| Crystal | Space group | Functional | Result |
|---|---|---|---|
| Mn6O5F7 | P1 | r2SCAN+U | depth of the opposite-spin VBM below the overall VBM 1.52 eV; absolute difference between majority- and minority-spin CBM energies 2.56 eV |
| TaNi4Rh | F-43m | DFT (r2SCAN) | logarithmic derivative of the magnetic moment with respect to volume 2.54; incompressibility K 252 GPa |
| Ag5Zn6Ga | Immm | DFT (r2SCAN) | bulk modulus B_0 100 GPa |
| Y2Au3Ga6 | P-62m | DFT (r2SCAN) | V/N 19.6 A^3/atom |
| Mo6Mn6P7 | P-6 | DFT (r2SCAN) | ΔE_f -0.56 eV per atom |
| Dy3Pt2Ga9 | Immm | DFT (r2SCAN) | Ga 4p orbital occupancy per atom 2.2; gallium 4p band centre (filled states only, Fermi level at zero) -3.73 eV |
| Mg2Ni2Ga3 | C2/m | DFT (r2SCAN) | imaginary part of the interband dielectric function at 0.5 eV 55; imaginary part of the interband dielectric function at 0.75 eV 32; imaginary part of the interband dielectric function at 1 eV 24; imaginary part of the interband dielectric function at 1.25 eV 22; imaginary part of the interband dielectric function at 1.5 eV 23; imaginary part of the interband dielectric function at 2 eV 21 |
| BaHf(AsO4)2 | P-3 | hybrid DFT (HSE06) | calculated smallest direct band-gap energy E_g,dir 6.16 eV; calculated band-gap energy (incl. SOC) 6.12 eV; calculated minimum direct band gap with spin-orbit coupling 6.12 eV |
| CoPtGe4 | R-3m | DFT (r2SCAN) | mean interband ε″ (800–2500 nm) 37 |
| C3H5CdCl3N2 | C2/c | r2SCAN+rVV10 | effective mass of holes in the a direction 0.90 m_e; hole effective mass along b 4.8 m_e |
| Sr5Cu2Zn5 | C2/m | DFT (r2SCAN) | electronic DOS at the Fermi energy 0.59 per eV per atom |
| Y11In6Ge4 | I4/mmm | DFT (r2SCAN) | nearest-neighbour Y–Ge distance 2.82 Å; In–In nearest-neighbor distance 2.95 Å; nearest-neighbour Y–In distance 3.08 Å |